{"compound": "Ge₂PbC₃", "space_group": "P3m1", "system": "neutral interstitial O atom, 24-atom cell, from the pure elements", "method": "vdW-DF-cx", "remark": "doubtful: it includes the strain energy of another functional's geometry", "defect formation enthalpy ΔHf [eV]": -1.07}
{"compound": "B1 hafnium(IV) carbide(001) surface", "system": "11.5 Å film", "method": "PBEsol", "surface formation energy [J/m²]": 1.97, "measured": "HfC (phase not stated): mean surface energy = 2.13 J/m² (1723 K, multiphase equilibrium)"}
{"compound": "GaAlAsSb", "space_group": "R3m", "system": "(11-20) surface, 8.5 Å film", "method": "AM05", "ionization potential [eV]": 4.77}
{"compound": "ordered Si₂.₅Ge₀.₅C₂", "space_group": "I4̄", "system": "neutral Ge vacancy defect, 40-atom cell, from the pure elements", "method": "PBE", "defect formation enthalpy ΔHf [eV]": 2.32}
{"compound": "BaMoAsPO₈", "space_group": "Cm", "method": "SevenNet-l3i5 (machine-learned potential)", "Hill shear modulus [GPa]": 27.03, "Young's modulus (Voigt–Reuss–Hill average) [GPa]": 69.42, "maximum zone-centre vibrational frequency of the computational cell [cm-1]": 1065, "enthalpy of mixing ΔH_mix from the C2/m end members BaMoP₂O₈ and BaMoAs₂O₈ [meV/atom]": 2.911, "Poisson's ratio from the Hill-averaged bulk and shear moduli": 0.284, "vL (polycrystal) [km/s]": 4.637}
{"compound": "B2 nickel monoaluminide(110) surface", "space_group": "Pm3̄m", "system": "10.1 Å film", "method": "PBEsol", "average nearest-neighbor distance ⟨dNN⟩ [Å]": 2.439, "separation of the film's two opposite outermost atomic planes [Å]": 8.243, "shortest nearest-neighbor distance [Å]": 2.392}
{"compound": "Hf₃S₄Se₂", "space_group": "P3̄m1", "system": "Se-site As, 1 in 8", "method": "LDA", "remark": "doubtful: it includes the strain energy of another functional's geometry", "substitutional energy [eV]": 2.08}
{"compound": "CuPt-ordered Al₀.₅Ga₀.₅As(112̄0) surface", "space_group": "R3m", "system": "10.0 Å film", "method": "PET-OMAD-S (machine-learned potential)", "surface formation energy [J/m²]": 0.71}
{"compound": "yttrium niobium oxide Y₃NbO₇", "space_group": "Cmcm", "method": "MACE-MPA-0 (machine-learned potential)", "V/N [Å³/atom]": 13.5}
{"compound": "nickel cobalt sulphide", "space_group": "I4₁/amd", "system": "neutral Ni on the S site, 28-atom cell", "method": "LDA", "electronic DOS in a window of about ±0.4 eV centered on the Fermi energy [states/eV per atom]": 0.696, "spin polarisation in the vicinity of the Fermi level [%]": -2.23, "net spin magnetization integrated over the cell [μ_B]": 0.172, "largest single-site spin moment (m_max) [μ_B]": 0.085}
{"compound": "titanium(IV) oxide", "space_group": "P4₂/nmc", "method": "PBE", "a-axis lattice constant [Å]": 3.389, "density ρ [g/cm^3]": 4.324, "average nearest-neighbor distance ⟨dNN⟩ [Å]": 1.890, "mean nearest-neighbour (NN) distance of titanium for a coordination number of 4 [Å]": 1.890, "measured": "TiO2 (rutile, P42/mnm): density = 4.25 g/cm³"}
{"compound": "Ti₅Ga₄ intermetallic", "space_group": "P6₃/mcm", "system": "neutral Ga vacancy defect (8-fold site), 36-atom cell, Ga-rich", "method": "r2SCAN", "defect formation enthalpy ΔHf [eV]": 0.99}
{"compound": "ScGe₂SbS₅", "space_group": "P3m1", "system": "two-dimensional crystal, 1 layer", "method": "HSE06", "calculated band gap [eV]": 1.10}
{"compound": "Y2Sc2InN5", "space_group": "C2/m", "system": "neutral N vacancy (next to 2 In, 1 Sc and 3 Y), 30-atom cell", "method": "r2SCAN", "calculated largest eigenvalue gap in the neighborhood of the Fermi level [eV]": 0.609, "calculated energy separation between the highest filled and lowest empty states [eV]": 0.000}
{"compound": "TiNbRu₂ intermetallic", "space_group": "Fm3̄m", "system": "(110) surface, 8.7 Å film", "method": "PBEsol", "work function Φ [eV]": 4.53}
{"compound": "magnesium metagermanate", "system": "slab model of the (100) surface, about 11 Å thick (on the ordered crystal's own axes), with Te for the outermost O", "method": "PBEsol", "average nearest-neighbor distance ⟨dNN⟩ [Å]": 2.068, "z_max − z_min of the atomic positions [Å]": 13.96, "shortest interatomic distance between a substituted site and the remainder of the film [Å]": 2.845}